{"compound": "LaCrCoSi2", "space_group": "P4/nmm", "system": "(102) surface", "method": "DFT-r2SCAN", "surface energy [J/m2]": 1.52}
{"compound": "La3MnPO3Te", "space_group": "P4/nmm", "method": "DFT-HSE06", "calculated VBM–CBM gap [eV]": 1.93}
{"compound": "V7Tc7Ni3Al4B14(001) surface", "space_group": "#38", "system": "NM calculation", "method": "DFT-PBEsol", "surface energy [J/m2]": 2.41}
{"compound": "Cu2Au2TiO4", "space_group": "#4", "method": "r2SCAN+U", "crystal density [g cm⁻³]": 9.52, "formation energy with respect to competing phases [meV per atom]": 95, "D(EF) [per eV per atom]": 0.10}
{"compound": "CrMnFeC", "space_group": "#33", "method": "DFT-r2SCAN", "calculated VBM–CBM gap [eV]": 0.00}
{"compound": "Au3SbSe4", "space_group": "#221", "method": "r2SCAN+rVV10", "net magnetization [μB per atom]": 0.00}
{"compound": "ZnCrTiSe3S", "space_group": "#76", "method": "HSE06+D3", "max. atomic moment [μ_B]": 2.90, "saturation magnetisation μ_0M_s [T]": 0.34}
{"compound": "CuVF4", "space_group": "Cmmm", "method": "r2SCAN+U", "crystal density [g cm⁻³]": 4.31, "formation energy with respect to competing phases [meV per atom]": 116, "D(EF) [per eV per atom]": 0.54}
{"compound": "Pt4Si", "space_group": "Cmmm", "method": "DFT-r2SCAN", "crystal density [g cm⁻³]": 17.46, "formation energy with respect to competing phases [meV per atom]": 12, "cohesive energy [eV atom⁻¹]": 5.95, "D(EF) [per eV per atom]": 0.72}
{"compound": "YFeCoB2", "space_group": "I-4m2", "method": "DFT-r2SCAN", "E_f [eV atom⁻¹]": -0.42}
{"compound": "CaScCF", "space_group": "P42/mmc", "method": "DFT-r2SCAN", "crystal density [g cm⁻³]": 3.17, "formation energy with respect to competing phases [meV per atom]": 95, "cohesive energy [eV atom⁻¹]": 5.46}
{"compound": "Ca3Co5Al2Si5", "space_group": "I4mm", "method": "DFT-r2SCAN", "modulus of elasticity in shear [GPa]": 78, "tensile modulus [GPa]": 190}
{"compound": "V4MoS4", "space_group": "#87", "method": "DFT-r2SCAN", "V/N [Å³/atom]": 15.0}
{"compound": "Ti3Nb2Sb", "space_group": "#158", "method": "DFT-r2SCAN", "crystal density [g cm⁻³]": 6.99, "formation energy with respect to competing phases [meV per atom]": 6, "cohesive energy [eV atom⁻¹]": 5.20, "D(EF) [per eV per atom]": 0.94}
{"compound": "Ba3MoOSe4", "space_group": "#8", "method": "DFT-r2SCAN", "max. atomic moment [μ_B]": 1.87, "saturation magnetisation μ_0M_s [T]": 0.00}
{"compound": "TiVSi4", "space_group": "F222", "method": "DFT-r2SCAN", "bulk elastic modulus [GPa]": 166}
{"compound": "CaZnHf2N4", "space_group": "#166", "method": "DFT-r2SCAN", "crystal density [g cm⁻³]": 8.80, "formation energy with respect to competing phases [meV per atom]": 145, "cohesive energy [eV atom⁻¹]": 5.78}
{"compound": "MgZn2O3", "space_group": "#71", "method": "DFT-r2SCAN", "optical dielectric constant calculated with r2SCAN": 4.10}
{"compound": "Cr2SnSe5", "space_group": "#36", "method": "r2SCAN+rVV10", "net magnetization [μB per atom]": 0.00}
{"compound": "Rb2AgO(NO3)", "space_group": "#25", "method": "DFT-r2SCAN", "V/N [Å³/atom]": 19.2}
{"compound": "SrSnNbN3", "space_group": "#13", "method": "DFT-r2SCAN", "crystal density [g cm⁻³]": 5.70, "formation energy with respect to competing phases [meV per atom]": -2, "cohesive energy [eV atom⁻¹]": 5.20}
{"compound": "Y2TiAl", "space_group": "#143", "method": "DFT-r2SCAN", "V/N [Å³/atom]": 24.3}
{"compound": "Sr2Gd2O5", "space_group": "#55", "method": "DFT-r2SCAN", "E_f [eV atom⁻¹]": -3.35}
{"compound": "Al2MoTe4", "space_group": "#12", "method": "r2SCAN+rVV10", "crystal density [g cm⁻³]": 4.93, "formation energy with respect to competing phases [meV per atom]": 67, "cohesive energy [eV atom⁻¹]": 3.74, "D(EF) [per eV per atom]": 0.21}